DFT results

HISS predicts that the (100) surface plane of Zr$_{2}$AgAl$_{2}$ intermetallic [P4/mbm] (t$_{film}$ = 16.6 Å) has a calculated energy band gap of 0.0 eV.
HSE06 hybrid DFT gives PtTl2Cl4Br2 [I4/mmm, No. 139] a cell volume per atom of 29 Å3/atom.
DFT (PBEsol) predicts that a neutral C-site vacancy (next to 4 Ta and 1 Ti) in Ta$_{3}$TiC$_{3}$Si [Cm] (calculated in a cell of 24 atoms) has a D(E) averaged from about 0.4 eV below to about 0.4 eV above E$_{F}$ of 0.389 states/eV per atom.
HISS gives the (11-20) surface of BaV2CoO8 [P-3] (7.7 Å film) a calculated energy band gap of 3.3 eV.
r2SCAN meta-GGA predicts that a Ba-on-Rb substitution in rubidium palladium selenide (Rb$_{2}$PdSe$_{2}$) [Immm] (1 out of 16) has a lattice parameter a of 3.827 angstrom, a b of 7.637 angstrom, a cell parameter along the c axis of 10.08 angstrom, a ⟨d$_{NN}$⟩ (dopant site, 17-fold coordination) of 3.868 angstrom and a relative change in volume per atom of -0.516 %.
r2SCAN meta-GGA predicts that the (100) surface plane of LaPtAuAl$_{5}$ intermetallic [Imm2] (t$_{film}$ = 8.3 Å) has a surface energy of 1.3 J m-2.
DFT (PBEsol) predicts that a neutral Cl-site vacancy (4-fold site) in thallium cobalt chloride (Tl$_{3}$CoCl$_{5}$) [I4/mcm] (calculated in a cell of 36 atoms) (remark: doubtful: it relaxed to a cell whose proportions differ from the given one's by over 8%) has a total spin moment m$_{s}$ of the cell of 11 Bohr magnetons and a maximum site-projected spin moment of 2.233 Bohr magnetons.
r2SCAN+rVV10 predicts that the Ti$_{2}$VSi$_{2}$Ge (010) surface [Cmmm] (t$_{film}$ = 6.4 Å) (remark: doubtful) has a work function Φ of 3.8 eV.
r2SCAN meta-GGA gives neutral interstitial O in SnB$_{2}$TiO$_{6}$ [R$\bar{3}$] (calculated in a cell of 40 atoms) a maximum atomic displacement in the host lattice of 1.281 angstrom.
DFT-LDA predicts that a (110) slab of RhZn intermetallic (thickness ≈ 10 Å, Ag substituted for the outermost Rh) has a work function Φ of 4.8 eV.
mBEEF gives neutral interstitial Sb in Ge$_{2}$SbSe$_{3}$ [P$\bar{1}$] (calculated in a cell of 36 atoms) a D(E) averaged from about 0.4 eV below to about 0.4 eV above E$_{F}$ of 0.166 states/eV per atom.
AM05 gives Cu$_{2}$HgSiTe$_{3}$S [Cm] (remark: doubtful: it includes the strain energy of another functional's geometry) an excess enthalpy over a mechanical mixture of I$\bar{4}$2m Cu$_{2}$HgSiTe$_{4}$ and I$\bar{4}$2m Cu$_{2}$HgSiS$_{4}$ of 22.92 meV atom⁻¹.
MS-PBEl predicts that Fe$_{2}$Pt$_{3}$ intermetallic [Fdd2] has a D(E) averaged from about 0.2 eV below to about 0.2 eV above E$_{F}$ of 0.661 states/eV per atom, a spin polarization near the Fermi level of -43.91 % and a maximum site-projected spin moment of 3.194 Bohr magnetons.
r2SCAN meta-GGA predicts that an Al-on-Sn substitution in La$_{2}$Ga$_{2}$Sn intermetallic [P4/mbm] (1 out of 6) has a substitutional energy of 0.6 eV.
r2SCAN meta-GGA predicts that an As-on-Se substitution (site 2 of 3) in Pb$_{7}$S$_{4}$Se$_{3}$ [P1] (1 out of 6) has a lattice parameter a of 4.263 angstrom, a b of 4.263 angstrom, a cell parameter along the c axis of 21.53 angstrom, a ⟨d$_{NN}$⟩ (dopant site, 6-fold coordination) of 3.019 angstrom and a relative change in volume per atom of -0.573 %.
HSE12s gives Pb$_{2}$MgN$_{6}$Ge$_{6}$O$_{6}$ [R$\bar{3}$] a calculated energy band gap of 4.3 eV.